## Cu2Zn (C2/m), (100) surface, 3.9 Å film
DFT-PBE results
mean distance to the nearest neighbour: 2.501 Å
distance between the film's outermost nuclei: 2.652 Å
shortest distance between two atoms: 2.480 Å

## (10-10)-oriented B6N3AsP2 surface (P31m), slab thickness = 4.3 Å
DFT (LDA) results
mean distance to the nearest neighbour: 1.586 Å
distance between the film's outermost nuclei: 3.467 Å
shortest distance between two atoms: 1.411 Å

## WVO4 (Cmmm), (010) surface, 3.4 Å film
DFT-PBE results
mean distance to the nearest neighbour: 1.942 Å
distance between the film's outermost nuclei: 2.600 Å
shortest distance between two atoms: 1.933 Å

## PbCdSeTe (R3m), (11-20) surface, 6.5 Å film
DFT-PBE results
mean distance to the nearest neighbour: 2.781 Å
distance between the film's outermost nuclei: 5.300 Å
shortest distance between two atoms: 2.647 Å

## (101)-oriented ThCr2Si2-type BaNi2As2 surface, slab thickness = 11.5 Å
DFT-PBEsol results
mean distance to the nearest neighbour: 2.480 Å
distance between the film's outermost nuclei: 10.54 Å
shortest distance between two atoms: 2.254 Å

## (11-20)-oriented NaCrSe2 surface (R-3m), slab thickness = 3.7 Å
DFT-r2SCAN results
mean distance to the nearest neighbour: 2.530 Å
distance between the film's outermost nuclei: 2.096 Å
shortest distance between two atoms: 2.408 Å

## (110)-oriented CsCl-type nickel monoaluminide surface, slab thickness = 8.2 Å
DFT-PBE results
mean distance to the nearest neighbour: 2.457 Å
distance between the film's outermost nuclei: 6.272 Å
shortest distance between two atoms: 2.416 Å

## BiSbSeTe2 (P2/m), two-dimensional (2D) nanosheet, N = 2 layers
PBE+D3(BJ) results
mean distance to the nearest neighbour: 2.996 Å
height between the outermost atoms: 17.09 Å
mean spacing of the layers: 9.897 Å

## ordered WTe1.5S0.5, two-dimensional (2D) nanosheet
DFT-PBE results
mean distance to the nearest neighbour: 2.623 Å
height between the outermost atoms: 4.263 Å
lattice constant a: 6.803 Å
lattice constant b: 12.34 Å
mean distance from Te to its 3 nearest neighbours: 2.779 Å
mean distance from S to its 3 nearest neighbours: 2.475 Å

## (100)-oriented t-zirconia surface, slab thickness = 10.8 Å
DFT-PBEsol results
mean distance to the nearest neighbour: 2.030 Å
distance between the film's outermost nuclei: 9.407 Å
shortest distance between two atoms: 1.998 Å

## (001)-oriented rutile vanadium dioxide surface, slab thickness = 6.8 Å
DFT (LDA) results
mean distance to the nearest neighbour: 1.817 Å
distance between the film's outermost nuclei: 5.452 Å
shortest distance between two atoms: 1.752 Å

## Mg (magnesium) (Fm-3m), (311) surface plane, slab thickness = 8.1 Å
DFT-r2SCAN results
mean distance to the nearest neighbour: 3.068 Å
distance between the film's outermost nuclei: 6.445 Å
shortest distance between two atoms: 3.059 Å

## Ti2PdZn (P4/mmm), (110) surface, 6.8 Å film
DFT-PBEsol results
mean distance to the nearest neighbour: 2.638 Å
distance between the film's outermost nuclei: 4.998 Å
shortest distance between two atoms: 2.610 Å

## TaNbS2Se2 (C2/m), two-dimensional (2D) nanosheet, N = 2 layers
PBE+D3(BJ) results
mean distance to the nearest neighbour: 2.509 Å
height between the outermost atoms: 9.661 Å
mean spacing of the layers: 6.212 Å

## B4N3P (Cm), (010) surface, 5.4 Å film
DFT-PBEsol results
mean distance to the nearest neighbour: 1.485 Å
distance between the film's outermost nuclei: 7.274 Å
shortest distance between two atoms: 1.413 Å

## (010)-oriented ZrRuSi2 surface (Pmc21), slab thickness = 21.2 Å
DFT-PBEsol results
mean distance to the nearest neighbour: 2.492 Å
distance between the film's outermost nuclei: 20.08 Å
shortest distance between two atoms: 2.391 Å

## ZnS (zinc sulfide) (P42/mnm), (001) surface plane, slab thickness = 15.2 Å
DFT-r2SCAN results
mean distance to the nearest neighbour: 2.277 Å
distance between the film's outermost nuclei: 13.69 Å
shortest distance between two atoms: 2.231 Å

## (11-20)-oriented PbSnSeTe surface (R3m), slab thickness = 8.7 Å
DFT-PBEsol results
mean distance to the nearest neighbour: 2.843 Å
distance between the film's outermost nuclei: 6.766 Å
shortest distance between two atoms: 2.755 Å

## 2H-molybdenum ditelluride (P63/mmc), two-dimensional (2D) nanosheet, N = 2 layers
rev-vdW-DF2 results
mean distance to the nearest neighbour: 2.728 Å
height between the outermost atoms: 10.71 Å
mean spacing of the layers: 7.090 Å

## NbMoSe4 (Cm), two-dimensional (2D) nanosheet, 1 layer thick
r2SCAN+D3(BJ) results
mean distance to the nearest neighbour: 2.550 Å
height between the outermost atoms: 3.355 Å
lattice constant a: 3.395 Å
lattice constant b: 5.878 Å

## MgO (magnesium oxide), (001) surface plane, slab thickness = 10.6 Å
DFT-PBE results
mean distance to the nearest neighbour: 2.116 Å
distance between the film's outermost nuclei: 8.553 Å
shortest distance between two atoms: 2.105 Å

## (11-20)-oriented Fe2AsI surface (P-6m2), slab thickness = 3.7 Å
DFT-PBEsol results
mean distance to the nearest neighbour: 2.443 Å
distance between the film's outermost nuclei: 2.643 Å
shortest distance between two atoms: 2.347 Å

## SiO2 (Pna21), (010) surface, 14.2 Å film
DFT-PBE results
mean distance to the nearest neighbour: 1.607 Å
distance between the film's outermost nuclei: 13.28 Å
shortest distance between two atoms: 1.524 Å

## PbCrO4 (lead chromate) (Cmmm), (010) surface plane, slab thickness = 10.1 Å
DFT-PBEsol results
mean distance to the nearest neighbour: 1.945 Å
distance between the film's outermost nuclei: 8.943 Å
shortest distance between two atoms: 1.828 Å